First-principles data

Compound  Symmetry  Method  Field gradient Vzz (Sn) [×10²¹ V/m²]  Field gradient's asymmetry (Sn)  Field gradient Vzz (Sb) [×10²¹ V/m²]  Field gradient's asymmetry (Sb)  Quadrupole coupling size (Sb) [MHz]  Highest NQR line (Sb) [MHz]
Pt2SnSb  #51  r²SCAN  7.05  0.23  -0.94  0.75  12.3  3.39